Computed values

formula  space group  case  functional  ΔV/V [%]
2H-WSe2  -  external pressure of 6 GPa  rev-vdW-DF2  -8.914
Cu3VTi2  P3m1  external pressure of 8 GPa  DFT (LDA)  -4.545
Al2YLaO6  P4/mmm  external pressure of 10 GPa  DFT-PBEsol  -4.213
AlGaIn2O6  R3  external pressure of 2.5 GPa  DFT-PBE  -1.516